DFT results

SiC in P63mc, Sc on Si's site at the C core of the basal 90° Shockley partial, 4H polytype, Burgers vector 1/3⟨1-100⟩, line along ⟨11-20⟩, glide plane (0001), core structure: glide set, with the single-period reconstruction, one defect per 12.3 Å of line
functional: dielectric-dependent r²SCAN hybrid on r²SCAN geometries
remark: the same calculation in r2SCAN missed its lab check in Si
binding energy to the dislocation in charge state -1 (positive = attractive): 1.17 eV